DFT-r2SCAN run on amorphous SiO2/HfO2 with an oxide layer of 50% Po and 50% Ra (remark: a learned potential made the glass) finished: added thickness = 3.46 Å, (E − E_crystalline oxide) per cation = -0.815 eV
r2SCAN with HSE06 band edges run on interface between CoTi and a-SiO2 (remark: a learned potential made the glass; doubtful) finished: p-type Schottky barrier height = 5.50 eV